DFT results

TiSnS₂Se₂ (No. 156), keeping the ZrSnS₂Se₂ lattice by rev-vdW-DF2 -> mean distance to the nearest neighbour 2.607 Å, mean distance from the Ti site to its 6 nearest neighbours 2.605 Å
NbWTe₄ (No. 187), uniaxial strain ∥ [1-100]: +2%, transverse dimensions constant by rev-vdW-DF2 -> mean distance to the nearest neighbour 2.774 Å, shortest distance from Te to its first shell of neighbours 2.751 Å, longest distance from Te to its first shell of neighbours 2.808 Å
TiPbCSn (No. 25), keeping the TiMoCSn lattice by PBEsol -> mean distance to the nearest neighbour 2.254 Å, mean distance from the Pb site to its 2 nearest neighbours 2.175 Å
HfPtS₄ (No. 10), keeping the HfPtSe₄ lattice by PBE+D3(BJ) -> mean distance to the nearest neighbour 2.469 Å, mean distance from the S site to its 3 nearest neighbours 2.512 Å
zabuyelite (Li₂CO₃), (001) biaxial strain, ε∥ = +2.4%, ε⊥ = 0 by PBEsol -> mean distance to the nearest neighbour 1.512 Å, shortest distance from O to its first shell of neighbours 1.286 Å, longest distance from O to its first shell of neighbours 1.306 Å
GaTe, sheet, on the lattice of GaSe by PBEsol -> mean distance to the nearest neighbour 2.496 Å, height between the outermost atoms 5.248 Å, mean distance from the Te site to its 3 nearest neighbours 2.585 Å
Ga₂Si₂O₇ (No. 15), keeping the Al₂Si₂O₇ lattice by PBEsol -> mean distance to the nearest neighbour 1.654 Å, mean distance from the Ga site to its 5 nearest neighbours 1.896 Å
Sr₂ZrTiO₆ (No. 99), keeping the Ba₂ZrTiO₆ lattice by PBE -> mean distance to the nearest neighbour 2.106 Å, mean distance from the Sr site to its 12 nearest neighbours 2.947 Å
hcp Li (No. 194), [11-20]–[1-100] shear strain: +3.6% by PBE -> mean distance to the nearest neighbour 3.007 Å, shortest distance from Li to its first shell of neighbours 3.007 Å, longest distance from Li to its first shell of neighbours 3.102 Å
InGaAl₄As₆ (No. 156), keeping the InGaAl₄P₆ lattice by PBEsol -> mean distance to the nearest neighbour 2.377 Å, mean distance from the As site to its 4 nearest neighbours 2.396 Å
TiSn₃S₆Se₂ (No. 8), (001) biaxial strain, ε∥ = +2.4%, ε⊥ = 0 by PBEsol -> mean distance to the nearest neighbour 2.514 Å, shortest distance from S to its first shell of neighbours 2.338 Å, longest distance from S to its first shell of neighbours 2.679 Å
CoPt₃SiGe₃ (No. 6), keeping the CoNi₃SiGe₃ lattice by PBEsol -> mean distance to the nearest neighbour 2.306 Å, mean distance from the Pt site to its 10 nearest neighbours 2.550 Å
LaNi2P2 (I4/mmm), +1.2% shear strain between [110] and [001] by PBE -> mean distance to the nearest neighbour 2.462 Å, shortest distance from Ni to its first shell of neighbours 2.305 Å, longest distance from Ni to its first shell of neighbours 2.317 Å
Pd₃Bi₂AlBr₂ (No. 119), keeping the Pd₃Bi₂AlI₂ lattice by PBE+D3(BJ) -> mean distance to the nearest neighbour 2.797 Å, mean distance from the Br site to its 2 nearest neighbours 2.941 Å
RuCoPdSi₆ (No. 107), (110) biaxial strain, ε∥ = +3.6%, ε⊥ = 0 by PBE -> mean distance to the nearest neighbour 2.434 Å, shortest distance from Ru to its first shell of neighbours 2.482 Å, longest distance from Ru to its first shell of neighbours 2.530 Å
Pb₂ZnS₂Se (No. 156), keeping the Pb₂SnS₂Se lattice by PBE -> mean distance to the nearest neighbour 2.751 Å, mean distance from the Zn site to its 6 nearest neighbours 2.899 Å